r2SCAN+rVV10 predicts that the band of the rock of CH3 bonded to N (mixed with the rock of CH3 bonded to C; skeletal bend at N bonded to two C and Hf; the 3rd highest in wavenumber of 3 such; one mode per cell) at the reacting site after the step N-H* + Hf(NEtMe)4 → N-Hf(NEtMe)3* + HNEtMe on NH$_2$/H-terminated AlN(10$\bar{1}$0) (one NH$_2$ on each surface Al, one H on each surface N) (in-plane cell area of 0.9 nm²) (remark: not checked against measurements; noisy force constants; the product may have lower forms) has a surface-normal component of the infrared intensity per cell of 4.6 km/mol.
DFT-r2SCAN gives H_i in a melt-quenched a-InGaZnO$_4$ model, dT/dt = -270 K/ps during the quench (-1 charge state, Ga–OH–In hydroxyl, d(Ga–O) = 1.86 Å, d(In–O) = 2.20 Å, d(H···O) = 2.6 Å to the next O) (remark: a learned potential made the glass; this method's wavenumbers just missed their lab check) a calculated harmonic O-H stretch frequency of 3725 cm-1, an O-H bond length of 0.967 Å and a net charge on H by Bader partitioning of 0.60 e.
HSE06 ΔSCF on r2SCAN+rVV10 geometries gives an O atom (bonded to H and C) of gaseous methanol (MeOH) (isolated-molecule calculation) an O 1s binding energy (referenced to the vacuum level, calibrated to one measured line) of 539.10 eV and an E$_B$(O 1s) − E$_B$(O 1s of O bonded to 2 H in gas-phase H$_2$O) of -0.80 eV.
PBEsol ΔSCF on r2SCAN+rVV10 geometries gives a surface Ru atom (bonded to H and 9 Ru; level with the adsorbate-free surface's top heavy atom; one of 4 alike) beside reacted SiH3Cl (split into ClSi (on Ru) and 3 × H (on Ru)) on pristine Ru(0001) (θ = 0.99 nm⁻²) (remark: its lab check passed, but had no case like this; other products may be lower) a Ru 3d5/2 core-level binding energy (CLBE, Fermi-level reference, aligned to one measured peak) of 279.70 eV and a Ru 3d5/2 chemical shift referenced to the substrate's own Ru 3d5/2 line of -0.29 eV.
r2SCAN+rVV10 gives Rh adatom on freestanding perfect graphene, biaxially stretched by 2% (in its adsorbed configuration) an electrons lost by Rh according to Bader charge analysis of 0.35 e, a site-projected moment of Rh (Hirshfeld scheme) of 0.86 μ_B, a net spin moment of 1 μ_B and a minimum Rh–C distance of 2.27 Å.
r2SCAN+rVV10 gives the etch step (*O)2Si(OH)2 + H3PO4(g) → (*O)Si(OH)2(OPO(OH)2) + *OH (H3PO4 breaking the Si-O back bond) on hydroxylated (0001) surface of α-quartz SiO$_2$ with 9.7 geminal Si-OH groups per nm² (simulation cell of 1.44 nm²) (remark: charges from the smooth valence density) a Bader effective charge of the reacting Si atom at the reaction's saddle point of 3.21 e and a Bader effective charge of the reacting H atom at the reaction's saddle point of 0.67 e.
r2SCAN+rVV10 predicts that a free-standing (001) film of 6 cation layers cut from monoclinic (P21/c) Hf0.5Zr0.5O2 (Hf and Zr in alternate planes, at -1.5% biaxial strain, bare) (remark: not checked against measurements) has a mean bond length of oxygen with 2 cation neighbours on the face of lower vacuum level E$_{vac}$ of 2.02 Å, a mean net Bader charge of O with 2 nearest-neighbor cations at the face with the lower E$_{vac}$ of -1.27 e, a mean bond length of oxygen with 3 cation neighbours on the face of lower vacuum level E$_{vac}$ of 2.06 Å, a mean net Bader charge of O with 3 nearest-neighbor cations at the face with the lower E$_{vac}$ of -1.28 e, a mean bond length of oxygen with 4 cation neighbours on the face of lower vacuum level E$_{vac}$ of 2.23 Å and a mean net Bader charge of O with 4 nearest-neighbor cations at the face with the lower E$_{vac}$ of -1.36 e.
ωB97M-V//PBE0-D3(BJ) gives the gas-phase reaction Sb(NEtMe)3 + H2O → Sb(NEtMe)2(OH) + HNEtMe (remark: not checked against measurements; the barrier from the reactants' complex may be much higher) a Δ‡H (one step, 298 K, from separated reactants) of 25.6 kJ mol⁻¹, a ΔG‡ (298 K, 1 bar), one step, relative to separated reactants of 73 kJ mol⁻¹, a ΔG‡ (500 K, 1 bar), one step, relative to separated reactants of 104 kJ mol⁻¹ and a ΔG‡ (700 K, 1 bar), one step, relative to separated reactants of 136 kJ mol⁻¹.
rev-vdW-DF2 gives the reaction SiCl* → Cl* + Si* on Rh(211) (remark: this method missed its lab check) an intrinsic activation energy of the surface step, from the adsorbed reactant of 0.48 eV.
r2SCAN+rVV10 predicts that a freestanding (001)-oriented monoclinic HfO$_2$ (P21/c) thin film with a thickness of 6 cation layers (2×1 cell, bare, doped with 2 La for Hf and 1 O vacancy per 53 Å² cell, dopants in the second cation layer) (remark: not checked against measurements; the k-mesh can miss a band edge) has an E$_{vac}$ − E$_{VBM}$ at the surface closest to the dopants of 6.31 eV, an ionization energy (IE) on the side opposite the dopants of 7.41 eV, an EA (surface nearest the dopants) of 2.73 eV, an electron affinity (E$_{vac}$ − E$_C$), far face of 3.82 eV and a calculated band gap E$_g$ (counting any surface states) of 3.59 eV.
RPBE gives nickel on the aluminum site in tetragonal Al$_3$Ti (I4/mmm, No. 139) (Al 2b site, D0_22 structure) (remark: it's magnetic in only some functionals) a μ_Ni of the defect atom (local, > 0 if aligned with the cell moment) of 0.00 μ_B.
r2SCAN+rVV10 gives Ti_Mo+V_Te defect complex in free-standing 2H-MoTe$_2$ single layer (remark: such values missed their lab check) a (2-/-) double acceptor level above the valence band of 1.19 eV, a (2-/-) double acceptor level below the conduction band of -0.02 eV and a charge-state transition energy E(-1/-2) on the absolute vacuum scale of -3.89 eV.
r2SCAN+rVV10 predicts that RuO$_4$ on Si(100)(2×1) with a single OH and a single H on each dimer, the OH groups aligned on one side of the row (molecular adsorption, coverage 0.85 nm⁻²) (remark: not checked against measurements; the gap nearly closes, so it's sensitive to the cell and method; at best metastable, as a reacted form is lower in r2SCAN+rVV10; a bond of the surface opens) has an adsorption energy E$_{ads}$ (negative = exothermic) of -2.82 eV.
r2SCAN+rVV10 with HSE06 band edges gives tin on the gallium site in zinc-blende GaSb (at the chemical-potential limit giving the lowest formation energy, Δμ(Sn) = -0.01 eV, Δμ(Ga) = -0.42 eV (elemental references)) (remark: an unsure finite-size correction; not checked against measurements) a defect formation energy ΔH$_D$,q (q = +1, E$_F$ = E$_V$) of -0.07 eV, a defect formation energy ΔH$_D$,q (q = -1, E$_F$ = E$_V$) of 2.17 eV and a formation energy ΔE$_f$ with the Fermi level at the center of the bandgap of 0.37 eV.
HSE06 on r2SCAN geometries gives an O atom (bonded to 2 In, 1 Ga and 1 Zn at 1.94 to 2.35 Å) in amorphous phase of In-Ga-Zn-O with 2:1:1 cation stoichiometry (undefected host, quenched structure no. 5) (remark: such values missed their lab check; a learned potential made the glass) an oxygen-17 quadrupolar coupling C_Q of -4.06 MHz.
r2SCAN+rVV10//rev-vdW-DF2 gives cuprite (Cu$_2$O) (remark: not checked against measurements) a ΔG$_f$(200 °C) from Cu(s) and O$_2$(g, 1 bar), harmonic approximation of -0.367 eV/atom, a ΔG$_f$(300 °C) from Cu(s) and O$_2$(g, 1 bar), harmonic approximation of -0.343 eV/atom and a ΔG$_f$(400 °C) from Cu(s) and O$_2$(g, 1 bar), harmonic approximation of -0.320 eV/atom.
LAK on r2SCAN geometries gives an In atom (neighbours O at 2.10, 2.16, 2.17 and 2.36 Å; H at 1.85 Å; nearest metal Zn at 2.96 Å; 1.85 Å from the defect) at an O vacancy holding one H (charge -1; as H on metal; the missing O was bonded to 3 In and 1 Zn; nearest metals In at 1.7 Å, In at 2.0 Å, In at 2.3 Å, In at 3.5 Å and In at 3.9 Å) in amorphous phase of In-Ga-Zn-O with 10:1:1 cation stoichiometry (remark: such values missed their lab check, which had only other elements; a learned potential made the glass; it may ionize in a larger cell; metals trap two of the electrons, and in HSE06 such forms are almost never as stable as charge +1) a ¹¹⁵In quadrupolar coupling constant C_Q of -136 MHz and an asymmetry η$_Q$ of the quadrupole coupling tensor of 0.65.
r2SCAN on r2SCAN+rVV10 geometries predicts that an N atom (in C8H20HfN2; bonded to 2 C and Hf, and to Hf of the surface) of the adsorbed product of the step O-H* + O-Hf(NEt2)3* → (O)2Hf(NEt2)2* + HNEt2 (earlier: Hf(NEt2)4 binds at O-H and loses NEt2 as HNEt2) on hydroxyl-covered monoclinic HfO$_2$($\bar{1}$11) with OH densities of 2.3 nm⁻² (terminal) and 2.3 nm⁻² (bridging) (θ = 0.76 nm⁻²) (remark: the product may have lower forms) has an initial-state Bader charge of N (no core hole) of -1.28 e, a Bader charge on N in the core-hole state, including the charge of the hole of -1.20 e and a Bader electrons gained by the adsorbate upon core-hole creation (overestimates the charge transfer) of 0.25.
PBEsol + Landauer transport gives P at the Σ3(111)[1$\bar{1}$0] coherent twin boundary in fcc Ir (on Ir sites, solute coverage 5.21 atoms/nm²) (remark: the same calculation in r2SCAN missed its lab check on pure metals' clean boundaries; may not be converged) a Δγ$_{GB}$ (specific resistance change from the clean GB) of 0.467 fΩ m², a specific resistance of 0.564 fΩ m², an average reflection probability R of 51.9 % and a Landauer conductance per unit area of 0.9210 ×10¹⁵ S/m².
DFT-PBEsol predicts that Sn-doped monoclinic HfO$_2$ (P21/c) with 6.25% of cation sites substituted (zero stress, one Hf$_{30}$Sn$_2$O$_{64}$ special quasirandom structure (SQS)) (remark: not checked against measurements) has a pseudocubic short-axis length of 5.099 Å, an intermediate edge length of the pseudocubic cell of 5.171 Å and a largest of the three pseudocubic cell lengths of 5.280 Å.
LDA on r2SCAN+rVV10 geometries gives an orthorhombic (Pca2_1) Hf$_{0.5}$Zr$_{0.5}$O$_2$(111) ferroelectric capacitor with Ru(0001) electrodes at zero bias (6 cation planes thick, ordered alloy, hcp Ru strained to fit the film, abrupt single-domain model, polarization counted from cubic fluorite, with 1/2 O removed and 1/2 N added for each outermost cation at its top interface, at the bottom electrode) (remark: the same calculation in r2SCAN+rVV10 missed its lab check; includes any change in the interface's bonding) a change in electron Schottky barrier height on polarization reversal (P away from minus toward the electrode) of -0.23 eV.
DD-RSH-CAM gives germanium on the tellurium site in cubic ZnTe a most positive stable charge state of 1 e and a lowest charge state that is stable of -2 e.
DFT-r2SCAN predicts that Cu on Ga's site in zinc-blende GaAs (F-43m) (charge -2) (remark: such values missed their lab check; one k-point can split like atoms by about 0.3 eV) has an initial-state E$_B$(defective) − E$_B$(pristine) for As 3d, averaged over 4 atoms 2.4 Å from the defect center of -0.92 eV.
DFT-r2SCAN gives nitrogen on the silicon site in β-Si$_3$N$_4$ (P6$_3$/m, No. 176) (q = -1) a QTAIM charge of a single N atom 0.6 Å away from the defect centre of 0.04 e, a Bader charge of one N atom 1.4 Å from the defect center (lower value of the 2 types at that distance) of -1.34 e, a net Bader charge of one nitrogen atom located 1.4 Å from the center of the defect, for the higher-valued of 2 kinds of site there of -1.25 e, a QTAIM charge of a single N atom 2.0 Å away from the defect centre of -2.07 e, a QTAIM charge of a single N atom 2.4 Å away from the defect centre of -2.18 e and a Si Bader charge (mean of 4 atoms, 2.8 Å from defect centre) of 3.06 e.
rev-vdW-DF2 gives the reaction (Cp)* → CHCHCHCHCH* on W(110) (remark: this method missed its lab check) an intrinsic activation energy of the surface step, from the adsorbed reactant of 0.48 eV.
transition-state theory on r2SCAN+rVV10 gives the reaction [C2H3O2]H* + Hf(NMe2)4 → [C2H3O2]Hf(NMe2)3* + HNMe2 (Hf(NMe2)4 = tetrakis(dimethylamido)hafnium) at a full inhibitor layer of acetic acid (bound by AcOH + OH* → C2H3O2* + H2O; 3.9 per nm²) on a-Ta$_2$O$_5$ with an OH site density of 4.7 sites/nm² (A = 1.27 nm², P = 10 Pa) (remark: not checked against measurements; an upper limit; one patch of a glass that a learned potential made; the slab has a lower form; with estimated vibrations) a common logarithm of the net per-site reaction rate in s⁻¹ at 150 °C, competition from other reactions ignored of 4.1, a common logarithm of the net per-site reaction rate in s⁻¹ at 250 °C, competition from other reactions ignored of 4.1 and a common logarithm of the net per-site reaction rate in s⁻¹ at 350 °C, competition from other reactions ignored of 4.0.
r2SCAN-D4//PBE0-D3(BJ) predicts that the gas-phase reaction SeH(OSiMe3) → Se + SiMe3(OH) (remark: not checked against measurements; the products need a change of spin) has a Δ‡H at 298 K (one step) of 161.4 kJ mol⁻¹.
rev-vdW-DF2//r2SCAN+rVV10 gives the reaction Hf(NMe2)4 → Hf(NMe2)3* + NMe2* (Hf(NMe2)4 = tetrakis(dimethylamido)hafnium) at a full inhibitor layer of acetylacetone (enol) (bound by Hacac → C5H7O2* + H*; 2.6 per nm²) on bare (001) face of TiSi$_2$ in the C54 structure (Strukturbericht notation) (A = 1.57 nm² per cell) (remark: not checked against measurements; the slab has a lower form) a reaction energy to the adsorbed products, relative to the separated reactants of 2.44 eV.
optB88-vdW//rev-vdW-DF2 gives Sc(CH$_3$C(O)CHC(CH$_2$)O)/Al$_3$Sc(111) (Al/Sc termination) (remark: the same calculation in rev-vdW-DF2 missed its lab check) a ΔE$_f$ [Sc(s), CH$_4$(g), H$_2$O(g), H$_2$(g) reference] of 2.13 eV.
DFT-r2SCAN gives Hf on Al's site in θ-CuAl2 (I4/mcm) (remark: not checked against measurements) a relaxation volume of 6.2 Å^3, a dE_f/dε for biaxial strain in the (001) plane, tension positive of 28 meV/% and a strain derivative of the defect formation energy under uniaxial tension along [100] of 9 meV/%.
r2SCAN+rVV10//rev-vdW-DF2 gives the reaction CH3NH* → CH3* + NH* on Co/Si-terminated CoSi(100) (remark: not checked against measurements; the slab's lower magnetic state isn't used) a reaction energy relative to isolated adsorbed species, without coadsorbate interactions of 0.09 eV.
B2GP-PLYP-D3(BJ)//ωB97X-D3(BJ) gives the gas-phase dissociation ZnEt(NMe2) → ZnEt + NMe2 (remark: not checked against measurements) a bond cleavage energy at 0 K of 2.92 eV.